Calculated properties

Q: What does r2SCAN+SOC give for HfMnFe₄ (F4̄3m)?
A: The spin magnetization is 1.67 T.

Task: estimate the r2SCAN+SOC result for CaMn4S8 (R-3m).
Answer: spin magnetization 0.19 T

Q: What does r2SCAN+SOC give for MgCr4Se8 (F-43m)?
A: The spin magnetization is 0.41 T.

Q: What does r2SCAN+SOC give for Mn₂TiSb (Fm3̄m)?
A: The spin magnetization is 0.92 T.